When the Σ31 (7-32)[11-2] symmetric tilt grain boundary in fcc Rh is calculated with r2SCAN meta-GGA, the minimum Rh-Rh distance is 2.40 Å.